LaCl2 (space group I4/mmm) was studied in r2SCAN+rVV10, where its total magnetic moment per atom equals 0.00 μB/atom.
Within GGA-PBEsol, AlGaPtLi (space group No. 216) is found to have a total magnetic moment per atom of 0.00 μB/atom.
InMgPO<sub>4</sub> (space group No. 33) was studied in r²SCAN, where its total magnetic moment per atom equals 0.00 μB/atom.
CuTh<sub>2</sub>P<sub>3</sub>O<sub>12</sub> (space group No. 15) was studied in r²SCAN, where its total magnetic moment per atom equals 0.00 μB/atom.
Li2Sc2Sb2O (space group I4/mmm) was studied in r2SCAN+rVV10, where its total magnetic moment per atom equals 0.00 μB/atom.
Within HSE06+D3, GaHg<sub>2</sub>AgTe<sub>4</sub> (space group No. 31) is found to have a total magnetic moment per atom of 0.00 μB/atom.
indium(II) telluride (space group No. 194) was studied in r2SCAN+rVV10, where its total magnetic moment per atom equals 0.00 μB/atom.
Within HSE, AlCsSiO<sub>4</sub> (space group No. 216) is found to have a total magnetic moment per atom of 0.00 μB/atom.
Within r²SCAN, SrTl<sub>2</sub>Sb<sub>2</sub>Se<sub>5</sub> (space group No. 160) is found to have a total magnetic moment per atom of 0.00 μB/atom.
Sn<sub>3</sub>ZnPt<sub>3</sub>Mg<sub>2</sub> (space group No. 119) was studied in r2SCAN+rVV10, where its total magnetic moment per atom equals 0.00 μB/atom.
CuTiBaAs<sub>2</sub> (space group No. 119) was studied in r²SCAN, where its total magnetic moment per atom equals 0.16 μB/atom.
Within GGA-PBEsol, MgAuIn (space group F-43m) is found to have a total magnetic moment per atom of 0.00 μB/atom.